Computed values

Ba vacancy in BaMg2Sb2 in P-3m1 was studied in DFT-HSE06, where its E(0/-) - E_VBM equals 0.03 eV, its E_CBM - E(0/-) equals 1.33 eV, its E(-/2-) - E_VBM equals 0.12 eV and its E_CBM - E(-/2-) equals 1.24 eV.
Within DFT-HSE06, the (001) surface of BaSrLaBiO6 in P-1 (ending in 2 O over LaBi, from the bulk band edges) is found to have an EA of 2.45 eV.
Within DFT-HSE06, the (011̄1) surface plane of La₃Zn₃Ge₂SbO₁₄ in P321, no. 150 (La-terminated, with 2 O beneath, from the bulk band edges) is found to have a valence band maximum below the vacuum level of 5.98 eV.
The (311̄) surface plane of La₂Ti₃O₉ in C2/m, no. 12 (Ti₃O₆-terminated, with La₂O₃ beneath, from the bulk band edges) was studied in DFT-HSE06, where its EA equals 3.70 eV.
Ge on As's site in MgAs2 in I4122 was studied in r²SCAN with HSE06 band edges, where its zero-phonon line for electron capture in charge state 0 equals 0.86 eV, its lattice relaxation energy for electron capture by the 0 charge state equals 0.35 eV, its average phonon energy for electron capture in charge state 0 equals 21 meV, its lower bound on the electron–phonon coupling strength (Huang–Rhys S) for electron capture at defect charge 0 equals 16.4, its classical ΔEb for nonradiative electron capture at charge 0 equals 0.19 eV and its luminescence peak if a centre of charge 0 captures an electron radiatively equals 0.52 eV.
O vacancy in BaCa(CO3)2 in P321 (site 6g at 0.19 0.51 0.64, in the growth that favours it most) was studied in r²SCAN with HSE06 band edges (remark: further charges may be stable), where its formation energy with the Fermi level at midgap equals 1.96 eV.
Within DFT-r2SCAN, the (110) surface plane of Cu₄Ge in I4/m, no. 87 (Cu-terminated, with Cu and Cu beneath) is found to have a work function of 4.35 eV.
The point defect Y_Ga in Ba₂YGaTe₅ in Cmc2₁, no. 36 (in the growth that favours it most) was studied in r²SCAN+rVV10 with HSE06 band edges, where its formation energy E_f of the defect with charge 0 for a Fermi level at the top of the valence band equals 0.45 eV and its formation energy E_f of the defect with charge -2 for a Fermi level at the top of the valence band equals 3.39 eV.